Computed values

According to DFT-HSE06, Cd1 Se2 Sn2 Te1 (P3m1) (+3% biaxial strain in the (0001) plane) has an atomic volume of 28.1 A^3/atom.